At the HSE06 on r²SCAN geometries level, an O atom (neighbours Ga at 1.82 Å (which has 4 O), Ga at 1.87 Å (3 O), Ga at 2.03 Å (5 O); 3.07 Å from the defect) at an O vacancy (charge +1; the missing O was bonded to 3 Ga; nearest metals Ga at 1.7 Å, Ga at 1.9 Å, Ga at 2.3 Å, In at 3.5 Å and Ga at 3.7 Å) in amorphous oxide of In and Ga in the atomic ratio 1:5 (remark: a learned potential made the glass; this form is never the stable one in HSE06) shows a s-channel spin population in the atom's projector augmented-wave sphere of 0.003 electrons and a p-orbital spin population in the atom's PAW sphere of 0.063 electrons.
According to PBEsol on r²SCAN+rVV10 geometries, perovskite SrHfO₃ with 1 Mg and 2 Ta both substituting for Hf per 8 formula units (lowest-energy config. found, stress = 0, SG P1̄, pseudocubic a ≤ b ≤ c) (remark: not checked against measurements) has an average Born effective charge of Sr along the a axis of 2.55 e, an average Born effective charge of Sr along the b axis of 2.51 e, an average Born effective charge of Sr along the c axis of 2.55 e, an average Born effective charge of Mg along the a axis of 2.37 e, an average Born effective charge of Mg along the b axis of 2.61 e and an average Born effective charge of Mg along the c axis of 2.60 e.
According to transition-state theory on rev-vdW-DF2//r²SCAN+rVV10, the reaction [C4H9S]* + HfCl4 → Cl* + [C4H9S]HfCl3 at a full inhibitor layer of butanethiol (bound by BuSH + OH* → C4H9S* + H2O; 3.0 per nm²), less one molecule per cell, on m-ZrO₂(1̄11) hydroxylated with 4.5 bridging OH nm⁻² (cell footprint 1.33 nm², gas pressure set to 10 Pa) (remark: not checked against measurements; from a constrained structure, not a true saddle; the products lie above the transition state; the top may be a constrained point on the way into the layer; with estimated vibrations) has a log10 of the rate constant from the adsorbed state in s⁻¹ at 250 °C of -2.5.
According to PBEsol ΔSCF on r²SCAN+rVV10 geometries, a surface Ga atom (bonded to 5 O, and to Cl of the adsorbate; 1.8 Å below the adsorbate-free surface's top heavy atom) beside intact adsorbed MoO2Cl2 on amorphous InGaZnO4 with 6.9 OH per nm² (coverage 0.86 per nm²) (remark: its lab check passed, but had no case like this; one small patch, and a learned potential made the glass; the surface is metastable, as it has a lower form; partly dissociated, with a bond stretched by over 18%; at best metastable, as a reacted form is lower; a bond of the surface opens) has a binding energy offset of the gallium 2p3/2 photoemission peak from the substrate's own peak of 0.70 eV.
According to ωB97X-D3(BJ), gaseous SnMeCl2⁻ (singlet, anion of: dichloro(methyl)tin) has a r(Sn-C) of 2.195 Å, a central atom–ligand distance d(Sn–Cl) of 2.484 Å, a θ_C-Sn-Cl of 92 deg and a Cl–Sn–Cl valence angle of 98 deg.
At the transition-state theory on rev-vdW-DF2//r²SCAN+rVV10 level, the etch step (*O)SiF3 + HCl(g) → *OH + SiClF3(g) (HCl breaking the last Si-O back bond; once the site has reacted with 2 HF) on a-SiO₂ surface, OH coverage 4.1 nm⁻² (initial bond lengths at one Si site: Si–F 1.57, 1.57, 1.57 Å, Si–O 1.59 Å, cell area 1.45 nm²) (remark: r2SCAN+rVV10 missed its lab check on barriers; one patch of a glass that a learned potential made; one site of one small amorphous model; the surface is metastable, as it has a lower form) shows a log10 of the rate per empty site in s⁻¹ for gas-phase reactant at 1 Torr crossing the barrier at 25 °C of -14.5, a log10 of the rate per empty site in s⁻¹ for gas-phase reactant at 1 Torr crossing the barrier at 250 °C of -7.5, a log10 of the rate per empty site in s⁻¹ for gas-phase reactant at 1 Torr crossing the barrier at 600 °C of -3.6, a log10(k/s⁻¹) from the adsorbed state at 25 °C of -13.4, a log10(k/s⁻¹) from the adsorbed state at 250 °C of -2.4 and a log10(k/s⁻¹) from the adsorbed state at 600 °C of 3.4.
At the RPBE + defect scattering theory level, P on Si's site in VSi2 in P6222 (remark: not checked against measurements; only the initial slope, as a whole at.% may add far less) shows a direction-averaged residual resistivity per atomic percent in the dilute limit of 6.20 μΩ cm per at.%.
According to r²SCAN+rVV10, RuCpEt(CO)2 adsorbed on bare Ru(0001) (undissociated, 0.99 molecules/nm²) (remark: at best metastable, as a reacted form is lower in r2SCAN+rVV10) has a q_ads (Bader, net) of -0.93 e and an adsorbate-induced work function change of -1.17 eV.
According to PBE0-D3(BJ)//ωB97X-D3(BJ), the EI fragmentation MoF₄(NH₂) + e⁻ → [NH₂]⁺ + MoF₄ + 2e⁻ (gas phase) (remark: not checked against measurements) has a thermodynamic threshold (T = 0 K) of 14.04 eV.
At the r2SCAN level, GaN (P63mc) with Cd on 2.08% of the Ga sites (9.2×10²⁰ cm⁻³) (periodic array of neutral dopants, at the undoped r2SCAN lattice, no spin-orbit coupling) (remark: not checked against measurements) shows a spectral weight retained by the unfolded band at E_F of 63 %, a relative Cd weight in the band's Fermi-surface states of 6.2 % and a replaced-atom character of the undoped band at the Fermi surface of 0.5 %.
At the RPBE ΔSCF on r²SCAN+rVV10 geometries level, a surface W atom (bonded to H and 10 W, and to 2 C of the adsorbate; 0.1 Å above the adsorbate-free surface's top heavy atom) beside reacted acetic acid (split into C2H4O (on W) and O (on W)) on bare W(110) surface (surface coverage 0.88 nm⁻²) (remark: its lab check passed, but had no case like this; other products may be lower) shows a W 4f7/2 binding energy (referenced to the Fermi level, calibrated to one measured line) of 31.26 eV and a binding energy offset of the tungsten 4f7/2 photoemission peak from the substrate's own peak of -0.13 eV.
At the rev-vdW-DF2//r²SCAN+rVV10 level, the reaction AlMe3 → AlMe2* + Me* (dissociative adsorption) on bare α-Al2O3(0001) (simulation cell of area 1.37 nm²) (remark: not checked against measurements; the path is probably at a poor site) shows a reaction energy ΔE_r with respect to the isolated reactants of -2.65 eV.